Compound; Space group; System; Functional; Remark; Result
NbAl3 on Ga2AsSb(001); -; -; r2SCAN with HSE06 band edges; this method failed its lab check; "E_c − E_F at the interface 0.12 eV; E_F − E_v at the interface 0.29 eV"
Sr4EuCl10; No. 139; -; r2SCAN + SOC; -; "μ_orb of Eu (spins ∥ c) 0.005 μ_B; orbital moment of Eu for a-axis magnetisation 0.004 μ_B"
LaAuSb; No. 194; neutral Sb vacancy defect (Vac(Sb)), Sb-rich conditions; r2SCAN+rVV10; -; formation energy before relaxation 3.38 eV
Ni2PtIn; No. 123; -; r2SCAN + SOC; -; "MAE per unit volume 0.87 MJ/m³; anisotropy energy E_ani 0.15 meV per magnetic atom; μ₀H_K 11 T; dimensionless magnetic hardness (κ) 5.18; upper bound on (BH)_max 8 kJ/m³"